Simulation summary

TiNbRu₂ [P4/mmm] / PET-OMat-S (machine-learned potential) (remark: without LO-TO splitting) / highest Γ-point phonon frequency 291 cm^-1
MgZn₂S₂Se [P3m1] / GGA-PBEsol (remark: without LO-TO splitting) / highest Γ-point phonon frequency 356 cm^-1
ZrPI [P3m1] / PET-OMat-S+D3(BJ) (machine-learned potential) (remark: without LO-TO splitting) / highest Γ-point phonon frequency 299 cm^-1
ScIrSi₃ [I4mm] / MACE-MPA-0 (machine-learned potential) (remark: without LO-TO splitting) / highest Γ-point phonon frequency 406 cm^-1
Zn₂PBr [P3m1] / PBEsol+D3(BJ) (remark: without LO-TO splitting) / highest Γ-point phonon frequency 373 cm^-1
PtNiCu₂ [Pmm2] / EAM (force field) (remark: without LO-TO splitting) / highest Γ-point phonon frequency 280 cm^-1
ZrMoTe8 [P422] / GGA-PBEsol (remark: without LO-TO splitting) / highest Γ-point phonon frequency 220 cm^-1
FeCo₂Pd₂ [C2/m] / PET-OMat-S (machine-learned potential) (remark: without LO-TO splitting) / highest Γ-point phonon frequency 254 cm^-1